HISS+SOC gives Sr4Cd4SiGe3 in I4mm a volume per atom of 26.1 Å³/atom.
optB88-vdW predicts that Y2ScRh3Ni3In3 in Imm2 (+0.5% biaxial strain in the (010) plane) has an average DOS within approximately ±0.4 eV of the Fermi level of 0.670 states/eV per atom.
HSE06 gives Ir3Au in R-3m, #166 a lowest q = 0 optical phonon frequency ν_opt (minus sign if imaginary) of 59.44 cm^-1.
r²SCAN predicts that CuPb2As3 in Cc, #9 (under biaxial strain of -1.5% in the (010) plane) (remark: without LO-TO splitting) has a highest Γ-point phonon frequency of 241 cm^-1.
PBEsol gives ordered GaP0.8As0.2 in I-4, #82 an ε(0) of 13.1.
HSE06 predicts that rocksalt cadmium sulfide (under biaxial strain of +3% in the (111) plane) has a calculated lowest direct band-gap energy E_dir of 2.219 eV. Experimentally, unstrained CdS (wurtzite, P63mc) has a band gap of 2.5 eV (bulk).
LDA gives trigonal barium disilicide an average DOS within approximately ±0.4 eV of the Fermi level of 0.355 states/eV per atom.
HSE06 gives Nb3ZrTi2N6 in P4/mmm, #123 a formation energy of -1.42 eV per atom.
PBEsol gives CdZn3Te4 in R3m (+1.5% uniaxial strain along [11-20]) (remark: without LO-TO splitting) a highest Γ-point phonon frequency of 192 cm^-1.
PET-OMat-S (machine-learned potential) predicts that Ag4RhNi in I422 has an elastic stiffness constant C11 of 112.5 GPa, an elastic stiffness constant C12 of 115.5 GPa, an elastic stiffness constant C13 of 78.39 GPa, an elastic stiffness constant C33 of 183.4 GPa and an elastic stiffness constant C44 of 28.78 GPa.
PBEsol+D3(BJ) predicts that Li2SrSe2 in P-3m1, #164 has a mh* (harmonic average over directions) of 0.488 m_0.
PBEsol+DMFT predicts that Mn8N in Fm-3m, #225 has a highest long-lived on-site d-electron moment in the paramagnetic (PM) phase of 3.778 Bohr magnetons and a maximum equal-time d-shell moment of 3.882 Bohr magnetons.
r²SCAN predicts that ordered In0.5Al0.5Sb in Pmmn, #59 (remark: without LO-TO splitting) has a highest Γ-point phonon frequency of 230 cm^-1.
HISS gives CaZn2La in Fm-3m a calculated VBM–CBM gap of 0.00 eV.
r²SCAN gives Mg2Hg2ZnS5 in R3m (remark: without LO-TO splitting) a highest Γ-point phonon frequency of 395 cm^-1.
revPBE0 gives cinnabar (mercury sulfide) in P3_221, #154 a calculated lowest direct band-gap energy E_dir of 3.061 eV. Measurements on HgS (P3221) find a band gap of 2.0 eV (red form).